Calculated properties

BaPt2Zn4, (100) film, about 8 Å thick (on the ordered crystal's own axes), with Ga for the outermost Zn
functional: DFT-r2SCAN
average DOS within approximately ±0.2 eV of the Fermi level: 0.328 states/eV per atom